[r2SCAN meta-GGA] Th₂InGa₂ (P4/mbm, tetragonal): energy of formation = -0.61 eV per atom